Calculated properties

Q: What does EAM (force field) give for theta-Al2Cu [I4/mcm] (+3% biaxial strain in the (001) plane)?
A: The energy relative to the unstrained cell is 16.40 meV/atom and the mean in-plane stress, positive in tension is 5.677 GPa.

Task: estimate the CHGNet 0.3.0 (machine-learned potential) result for Mg2Cd2ZnHgTe6 [C2] (-0.5% biaxial strain in the (100) plane).
Answer: energy relative to the unstrained cell 0.087 meV/atom and mean in-plane stress, positive in tension -0.085 GPa